Calculated properties

Formula & System & Functional & Remark & ¹⁷O QCC (C_Q) [MHz] \\
\hline
amorphous InGaZnO4 & O atom (bonded to 2 Ga and 1 Zn; 2.52 Å from the defect) at an O vacancy holding one H (charge -1; as H on metal; the missing O was bonded to 2 Ga and 2 Zn; nearest metals Zn at 2.0 Å, Ga at 2.0 Å, Zn at 2.0 Å, Ga at 2.4 Å and Zn at 3.3 Å) & LAK on r2SCAN geometries & such values missed their lab check; a learned potential made the glass; metals trap two of the electrons, and in HSE06 such forms are almost never as stable as charge +1 & 3.30 \\